DFT results

| Crystal | Symmetry | Method | Remark | Heat of formation [eV atom⁻¹] |
|---|---|---|---|---|
| orthorhombic BaCaMg<sub>4</sub>Sb<sub>4</sub> | Cmme | DFT (r2SCAN) | - | -0.8 |
| orthorhombic Bi<sub>3</sub>CsK | Fmmm | DFT (PBEsol) | - | -0.3 |
| FeNi3S4 | P-43m | DFT (LDA) | - | -0.6 |
| hexagonal AsCHf<sub>2</sub> | P6<sub>3</sub>/mmc | vdW-DF-cx | - | -1.1 |
| trigonal O<sub>6</sub>S<sub>2</sub>Ti | P-3m1 | rev-vdW-DF2 | - | -1.9 |
| Pt4SiGe3 | Pmm2 | OFR2 | doubtful: it includes the strain energy of another functional's geometry | 0.4 |
| Rb2PbBr4 | C2/m | SCAN | doubtful: it includes the strain energy of another functional's geometry | -1.7 |
| tetragonal AgCo<sub>2</sub>Cu<sub>3</sub> | P4/mmm | r2SCAN+rVV10 | - | 0.2 |